Computed values

| formula | space group | system | functional | remark | result |
|---|---|---|---|---|---|
| bixbyite indium(III) oxide | - | O-site C paired with an interstitial H atom, total spin moment of 0 μB in the +3 charge state and 1 μB in the +2 charge state, with a metastable structure in the +3 charge state | HISS | it has rearranged away from the named sites; one charge is never the lowest (negative U) | mass-weighted displacement ΔQ between charge states +3 and +2 4.16 amu^½ Å; maximum atomic displacement between charge states +3 and +2 0.41 Å |
| hydroxylated wurtzite ZnO(0001) (5.6 bridging OH/nm²) | - | surface Zn atom (bonded to 4 O; 1.3 Å below the adsorbate-free surface's top heavy atom; Zn-O 1.98 to 2.10 Å) beside the adsorbed product of the step OH* + AcOH → OAc* + H2O, adsorbate coverage of 0.92 per nm² | PBEsol ΔSCF on r²SCAN+rVV10 geometries | the slab has an unscreened polarization field; the slab's own field lowers the top's lines by roughly 0.2 eV against the substrate's; its calibration, in a metal, may not carry over; the product may have lower forms | Zn 2p3/2 binding energy (referenced to the vacuum level of the adsorbate-free surface, calibrated to one measured line) 1024.75 eV |
| diamond (carbon) | - | N substitutional paired with an interstitial H atom, charge +1, C3v symmetry, local vibrational mode: the only one, mainly a stretch of N-H | PBEsol at r²SCAN's lattice | rough, as the stretch pulls hard on its neighbours | harmonic vibrational frequency 2679 cm⁻¹ |
| isolated Bi adatom on Ru(0001) at an A step (square microfacet) | - | - | transition-state theory on PBEsol | the same calculation in r2SCAN+rVV10 missed its lab check on barriers | hop-over (roll-over) step-descent rate per path at 25 °C 31000 s⁻¹; hop-over (roll-over) step-descent rate per path at 100 °C 1e+06 s⁻¹; hop-over (roll-over) step-descent rate per path at 250 °C 5.2e+07 s⁻¹; hop-over (roll-over) step-descent rate per path at 400 °C 4.6e+08 s⁻¹ |
| β-PbF2 (111) surface | - | reaction Pb* + 2 F* + 2 Si(CH3)3(OCH3)(g) → Pb vacancy + Pb(OCH3)2(g) + 2 SiF(CH3)3(g) at a top Pb atom (originally bonded to 7 F), 1.35 nm^2 surface supercell | RPBE//r²SCAN+rVV10 | r2SCAN+rVV10 missed its lab check on which materials etch; may include a rearrangement of the surface; the vacancy's form may be peculiar to r2SCAN+rVV10 | overall reaction energy, normalised to the number of atoms removed 2.81 eV |
| an O vacancy near the interface of Al2O3 on cation-terminated In0.5Ga0.5As(001) | - | 5.8 Å into the amorphous Al2O3 from interface 1, the upper cation-terminated (001) face of In0.5Ga0.5As against Al2O3, total charge 0, reaction: the O vacancy + H2 → 2 H on its cations | HSE06 + transition-state theory with a kT/h prefactor | one path at one site in one model; not checked against measurements | common logarithm of the zero-point-corrected back-reaction rate in s⁻¹ at 125 °C -11.4; common logarithm of the zero-point-corrected back-reaction rate in s⁻¹ at 400 °C -1.2 |
| bare monoclinic ZrO2(-111) | - | band of the rock of CH3 bonded to N (mixed with the antisymmetric N-C stretch of CH3 bonded to N; the 3rd highest in wavenumber of 3 such; one mode per cell) at the reacting site after the step SiMe3(NMe2) → SiMe3* + NMe2*, 1.3 nm² cell | r²SCAN+rVV10 | such values missed their lab check in r2SCAN+rVV10; the product may have lower forms | harmonic frequency 1042 cm⁻¹; harmonic frequency with H replaced by D 820 cm⁻¹ |
| vapor-phase oxidative addition reaction between Ir(acac)(CO) and H2S yielding IrH(acac)(SH)(CO) | - | acac: acetylacetonate | PBE0-D3(BJ)//ωB97X-D3(BJ) | the same calculation in ωB97M-V missed its lab check on transition metals' reaction enthalpies | 298 K reaction enthalpy -207.0 kJ mol⁻¹ |
| beta-silicon nitride | - | Si-site Ti paired with an interstitial H atom, total spin moment of 0 μB in the +1 charge state and 1 μB in the 0 charge state, with a metastable structure in the 0 charge state | r²SCAN + one-dimensional multiphonon theory with HSE06 coupling | from an extrapolated curve; other routes probably dominate; depends on where the coupling is taken; such values missed their lab check badly, and real capture can be far faster | direct multiphonon electron capture cross-section at 300 K, charge state +1 2.1e-22 cm² |
| α-cristobalite SiO2(101) with a single-silanol surface concentration of 4.9 × 10¹⁴ cm⁻² | - | reaction Sn-O-H* + SiH(NMe2)3 → Sn-O-SiH(NMe2)2* + HNMe2 (next cycle's ligand exchange; following O-H* + SnCl4 → O-SnCl3* + HCl and then O-SnCl3* + H2O → O-SnCl2(OH)* + HCl and then O-SnCl2(OH)* + H2O → O-SnCl(OH)2* + HCl and then O-SnCl(OH)2* + H2O → O-Sn(OH)3* + HCl; the grafted Sn is bonded to one O and one OH of the surface), slab area 1.63 nm² per cell | r²SCAN+rVV10 | the starting surface has a lower form | final-state Si–O bond length (new bond) 1.62 Å; final-state H–O bond length (new bond) 0.99 Å |
| the reaction 1/2 [Cu(iPr-amd)]2(g) + 1/4 [Al(CH3)3]2(g) → Cu(s) + 1/2 Al(iPr-amd)(CH3)2(g) + 1/2 CH3CH(CH3)NC(CH3)NC(CH3)CH3(g) + 1/2 CH4(g) | - | iPr-amd: N,N'-diisopropylacetamidinate | ωB97M-V with measured sublimation enthalpies | this method missed its lab check | ΔH_rxn(298 K) -0.85 eV |
| bare Mo(110) | - | band of the bend of CH bonded to two C and Mo (the lower in wavenumber of 2 such; one mode per cell) at the reacting site after the step RuCp2 → Ru(C5H5)* + C5H5*, 1.1 nm² cell | PBEsol | not checked against measurements; the product may have lower forms | IR intensity per cell with the field normal to the surface 2.1 km/mol |
| ordered Hf0.5Zr0.5O2 | Pc | Zr-site La paired with Hf-site W, polar orthorhombic phase, Hf and Zr in alternate (001) planes, charge -3, spin 1, about C1 symmetry, nucleus: O with 2 Zr at 2.00 to 2.10 Å and 1 W at 2.07 Å, 2.07 Å from the atom with the most spin | PBEsol on HSE06 geometries | - | isotropic hyperfine interaction with the oxygen-17 nucleus -3.21 MHz; axial component of the ¹⁷O hyperfine tensor, (A∥ − A_iso)/2 2.55 MHz; ∫(ρ↑ − ρ↓) dV over the atom's Voronoi cell 0.080 electrons |
| aqueous Si–N bond cleavage in Si(NH2)F2-N(SiH3)2 (Si3N4 cluster model) by H2O with the assistance of NH3 | - | extra explicit waters: 3, etchant: 1 M, mechanism: associative, path: alternative to the lowest found | ωB97M-V/C-PCM//B3LYP-D4 | this method missed its lab check; ωB97M-V's Si-N barriers are far below those from measured etch rates | Gibbs free energy barrier at 25 °C (largest rise from the reactants or any preceding minimum) 41.8 kJ mol⁻¹ |
| ordered Ga0.25Al0.75P | P-43m | Al-site Co, alloy with an ordered atomic arrangement | HSE06 | this method missed its lab check on levels | FWHM at 300 K of the luminescence from electron capture by a centre of charge 0 0.25 eV |
| clean Si0.5Ge0.5(100)-p(2×2) with buckled dimers | - | surface Si atom (bonded to Si and 2 Ge, and to N of the adsorbate; 0.4 Å below the adsorbate-free surface's top heavy atom) beside reacted trisilylamine (split into SiH3 (on Ge) and H6NSi2 (on Si)), adsorbate coverage of 0.82 per nm² | r²SCAN ΔSCF on r²SCAN+rVV10 geometries | its lab check passed, but had no case like this; one random arrangement of the alloy; other products may be lower | Si 2p3/2 binding energy (referenced to the vacuum level of the adsorbate-free surface, calibrated to one measured line) 104.82 eV; Si 2p3/2 CLS relative to the substrate component 0.61 eV; initial-state part of BE(Si 2p3/2) − BE(substrate Si 2p3/2) 0.35 eV; Si 2p3/2 core-level shift from the substrate line (final-state part only) 0.26 eV |
| GaN (gallium nitride) | - | Ga-site Ce, charge state +1, free-carrier scattering neglected, defect concentration 1 × 10²⁰ cm⁻³, directionally averaged | HSE06 (partly with r²SCAN force constants) + T-matrix and Boltzmann transport | the same calculation in r2SCAN missed its lab check on dopants that give free carriers; the defect's scattering is probably a little low | κ_L (300 K, defect IFC perturbation only) 109 W/m-K |
| a-Ga-Zn-O (cation ratio Ga:Zn = 1:5) | - | O atom (neighbours Zn at 1.94 Å (which has 4 O), Zn at 1.95 Å (4 O), Zn at 1.97 Å (4 O), Zn at 2.09 Å (4 O); 2.63 Å from the defect) at interstitial H (charge -1; as H on metal; nearest metals Zn at 1.8 Å, Zn at 1.8 Å, Zn at 2.6 Å, Zn at 2.8 Å and Zn at 2.8 Å) | LAK on r²SCAN geometries | such values missed their lab check; a learned potential made the glass; usually not the lowest form at this charge | oxygen-17 quadrupolar coupling C_Q 2.86 MHz; quadrupolar asymmetry 0.46 |
| solid Ag2(C10H19N2)2 (C10H19N2 has SMILES CC(C)(C)N=C1CCC(C)(C)[N-]1) | - | P21/c molecular crystal with 2 formula units in the primitive unit cell | r²SCAN+rVV10//rev-vdW-DF2 | the same calculation in rev-vdW-DF2 missed its lab check on differences between like compounds; melting and decomposition are ignored; a very soft mode may overstate the entropy and pressure | vapour pressure at 25 °C expressed as log₁₀(p/Pa) -11.3; vapour pressure at 200 °C expressed as log₁₀(p/Pa) -0.6; vapour pressure at 250 °C expressed as log₁₀(p/Pa) 1.1; vapour pressure at 300 °C expressed as log₁₀(p/Pa) 2.5; equilibrium sublimation temperature at p = 1 Torr 558 K |
| the gas-phase ligand exchange Sn(CH3)Cl3 + Al(CH3)3 → Sn(CH3)2Cl2 + Al(CH3)2Cl | - | - | r²SCAN-D4//ωB97X-D3(BJ) | not checked against measurements | 298 K reaction enthalpy -82.5 kJ mol⁻¹ |
| amorphous In-Ga oxide (In:Ga = 2:1) | - | O atom (bonded to 2 In and 1 Ga; 3.77 Å from the defect) at an O vacancy holding two H (charge +2; as one H on metal and a hydroxyl; the missing O was bonded to 2 In and 2 Ga; nearest metals Ga at 1.8 Å, Ga at 1.9 Å, In at 2.7 Å, In at 3.2 Å and Ga at 3.5 Å) | r2SCAN | such values missed their lab check; a learned potential made the glass; includes a lasting rearrangement of the glass | oxygen-17 quadrupolar coupling C_Q 4.36 MHz; quadrupolar asymmetry 0.33 |
| InGaZnO4 (IGZO) | P2/m | In-site W paired with an In vacancy, Ga and Zn ordered in rows, charge -1, spin 1/2, on the In site with 6 O at a mean 2.19 Å and the In site with 6 O at a mean 2.19 Å, about C1 symmetry, nucleus: Zn with 4 O at 1.96 to 2.03 Å, 3.58 Å from the atom with the most spin | PBEsol on HSE06 geometries | sensitive to the k-mesh; the isotropic part lacks core polarization | isotropic hyperfine coupling constant of ⁶⁷Zn 3.48 MHz; ⁶⁷Zn anisotropic hyperfine constant b (A∥ = a + 2b) 0.33 MHz |
| β-phase Ga2O3(-201) with an amorphous Al2O3 overlayer | - | O vacancy with added 2 H (charge +4; 2.5 Å into the β-Ga2O3 from the interface; nearest its centre are O at 1.6 Å, Ga at 1.8 Å and O at 1.9 Å) in a stack | PBEsol on HSE06 geometries | atoms' shifts narrowly missed their lab check; one small model of the interface; the glass has partly ordered; includes a wider rearrangement of the stack; atoms move off their sites; the passivant doesn't stay bonded at the defect | initial-state Ga 2p binding energy shift due to the defect, for a single atom 4.8 Å from the defect centre 0.97 eV; initial-state Ga 2p binding energy shift due to the defect, for a single atom 4.9 Å from the defect centre 0.97 eV |
| Pca2_1 Hf0.5Zr0.5O2:(Gd,Si) with 6.25% Gd and 3.12% Si on the cation sublattice and 1.56% charge-compensating V_O on the O sublattice | - | fully relaxed, single Zr15Hf14Gd2SiO63 SQS | PBEsol | not checked against measurements | average ion-clamped dielectric constant ε_∞ 5.21 |
| gaseous MoCl4I | - | name: tetrachloroiodomolybdenum | binary-encounter-Bethe (BEB) theory on G0W0 levels//ωB97X-D3(BJ) | not checked against measurements | σ_ion (total, electron impact, 10 eV) 0.0649 Å²; σ_ion (total, electron impact, 12 eV) 1.08 Å²; σ_ion (total, electron impact, 15 eV) 4.57 Å²; σ_ion (total, electron impact, 20 eV) 10.7 Å²; σ_ion (total, electron impact, 30 eV) 18.2 Å²; σ_ion (total, electron impact, 50 eV) 23.5 Å² |
| non-crystalline In–Ga–Zn oxide with [In]:[Ga]:[Zn] = 2:3:1 | - | In atom (bonded to 6 O; 3.80 Å from the defect) at an O vacancy holding one H (charge -1; as H on metal; the missing O was bonded to 1 In and 2 Ga; nearest metals In at 1.8 Å, Ga at 1.8 Å, Ga at 2.4 Å, Zn at 2.8 Å and In at 2.9 Å) | r2SCAN | such values missed their lab check, which had only other elements; a learned potential made the glass; metals trap two of the electrons, and in HSE06 such forms are almost never as stable as charge +1 | ¹¹⁵In nuclear quadrupole coupling constant (C_Q) -256 MHz; quadrupolar asymmetry 0.36 |
| amorphous HfO2 with 6.7 OH/nm² | - | band of the bend of OH bonded to two Hf (mixed with the Hf-O stretch of OH bonded to two Hf; symmetric Hf-O stretch of OH bonded to two Hf; the 6th highest in wavenumber of 7 such; one mode per cell) at the reacting site after the step O-HfCl3* + H2O → O-HfCl2(OH)* + HCl (earlier: HfCl4 binds at O-H and loses Cl as HCl), supercell cross-section 1.2 nm² | rev-vdW-DF2 | such values missed their lab check in r2SCAN+rVV10; one small patch, and a learned potential made the glass; the product may have lower forms | harmonic frequency 585 cm⁻¹ |
| the aqueous cleavage of the Si-O bond of Si(OSiH3)(OH)F-OSiH3 (a cluster model of SiO2) by H2PO4⁻ | - | 3 further explicit waters, etchant at 1 mol/L, associative path | ωB97M-V/SMD//B3LYP-D4 | this method missed its lab check; the change with temperature is unreliable | Gibbs free energy barrier at 80 °C (largest rise from the reactants or any preceding minimum) 49.7 kJ mol⁻¹; log10(k_Eyring/s⁻¹) per bond at 80 °C with 1 mol/L etchant 5.5; Gibbs free energy barrier at 160 °C (largest rise from the reactants or any preceding minimum) 66.5 kJ mol⁻¹; log10(k_Eyring/s⁻¹) per bond at 160 °C with 1 mol/L etchant 4.9 |
| wurtzite AlN | P63mc | C on N's site next to Ca on Al's site, charge +1, spin 1/2, about Cs symmetry, nucleus: C with 3 Al at 1.97 to 1.98 Å and 1 Ca at 2.31 Å, part of the defect, 3.75 Å from the atom with the most spin | HSE06 | this charge is never the stable one | ¹³C Fermi contact term a -1.42 MHz; ¹³C anisotropic hyperfine parameter b (A∥ = a + 2b) -31.6 MHz; ∫(ρ↑ − ρ↓) dV over the atom's Voronoi cell -0.006 electrons; site-projected net spin of p character (PAW sphere) -0.002 electrons |
| a-Ga-Zn-O (cation ratio Ga:Zn = 1:1) | - | Ga atom (with a share of the trapped electrons; neighbours O at 1.91, 1.92 and 2.05 Å; nearest metal Zn at 2.42 Å; 4.29 Å from the defect) at interstitial H (charge -1; as a hydroxyl; nearest metals Zn at 2.4 Å, Zn at 2.5 Å, Ga at 2.6 Å, Ga at 2.7 Å and Zn at 2.7 Å) | r2SCAN | a learned potential made the glass; metals trap two of the electrons; includes a lasting rearrangement of the glass | sphere-projected s population difference for the same atom (defective minus defect-free) 0.14 |
| a bilayer of WSSe (Se-W-S from the bottom) on WSSe (S-W-Se from the bottom) in AbA BcB stacking | - | under a vertical pressure of 4 GPa, sites lettered from the bottom, anions in capitals | HSE06 on r²SCAN+rVV10 geometries | not checked against measurements | valence-band maximum (VBM) at Γ vs. vacuum above the slab -5.900 eV; layer 1 character of the valence-band maximum (bottom layer = 1) 44 %; layer 2 character of the valence-band maximum (bottom layer = 1) 56 %; K-valley conduction band edge E_c relative to the vacuum level on the upper side -4.124 eV; contribution of layer 1 from the bottom to the conduction band minimum 100 %; contribution of layer 2 from the bottom to the conduction band minimum 0.00 % |
| Br_S-doped wurtzite CdS (P63mc, 6.25% of S sites, 1.2×10²¹ cm⁻³) | - | ordered array of neutral impurities with 3m local symmetry, at the pure host's r2SCAN+rVV10 lattice parameters | r2SCAN | not checked against measurements | mean bond distance between the bromine atom and its first neighbours 2.804 Å; smallest interatomic separation between Br and its nearest neighbors (NN) 2.790 Å; longest bond length around Br 2.846 Å; off-centre displacement of bromine 0.06 Å; mean nearest-neighbour distance at the substitution site in the pristine host 2.534 Å |